Calculated properties

Formula	Symmetry	Functional	Average interband ε₂ between 800 and 2500 nm
ZrIn2	I4_1/amd	r2SCAN	34
LaSe2	I4/mmm	r2SCAN+rVV10	3.2
Ba2Pt6ZnSn	C2/m	r2SCAN	26
NiRhIr4	P4/mmm	r2SCAN	85
Pd9PtZn2	P4/mmm	r2SCAN	62
Zr2SnGeTe2	P-4m2	r2SCAN	12
Zr2Zn3Ga3	Pmmm	r2SCAN	12
La2Au3Sb	Pmm2	r2SCAN	24
HfTaMn	Imma	r2SCAN	38
SrCu3P2	C2/m	r2SCAN	14
Ti5C4N	Immm	r2SCAN	13
Ba2AuGa3Al4	P-4m2	r2SCAN	29
Ba2TaAs3	Cmcm	r2SCAN+rVV10	4.3
Ti5ZnSb3	P63/mcm	r2SCAN	39
Zr3Sn	Pmmn	r2SCAN	41
Zr2MoPt	P4/mmm	r2SCAN	45
Ni2InP	Pmmn	r2SCAN	31
WNi3	Pmmn	r2SCAN	32
YbGa2H2	P-3m1	r2SCAN	16
Cu3GeSe2S2	C2	r2SCAN	5.0
ScHfAl2	P4/mmm	r2SCAN	26
LaZr2Pd9	P4/mmm	r2SCAN	8.4
La2RhAl3	P6_3/mmc	r2SCAN	33
NiAuO2	P6_3/mmc	r2SCAN+U	6.5